Computed values

## (010) GaCoNa2O4 surface (space group C2/m), 5.9 Å thick layer
PBEsol results
ionisation energy: 3.52 eV